{"formula": "(11-20) CdS surface", "sg": "#160", "case": "8.2 Å film", "experiment": "CdS (P63mc): electron affinity = 4.5 eV", "xc": "HSE12s", "electron affinity [eV]": 3.90}